Computed values

HSE06 gives a Ge vacancy near the interface of SiO2 on relaxed Si0.25Ge0.75(001) (9.0 Å into the Si0.25Ge0.75 from interface 2, at a site bonded to 3 Ge + 1 Si) (remark: one site in one model) a total spin magnetic moment (q = -3) of 1 μB, a d_min(Ge–Ge) across the vacancy, q = -3 of 3.09 Å and a Hirshfeld spin on the main spin-bearing atom, Si, q = -3 of 0.28 μB.
HSE06 gives Ti on Si's site with added H near the interface of nitrided SiO2 on the polar faces of 4H-SiC (3.1 Å inside 4H-SiC at interface 1 with nitrided SiO2 (Si face, (0001))) (remark: one site in one model; its depth differs with its charge) a total spin magnetic moment (q = -1) of 0.00 μB.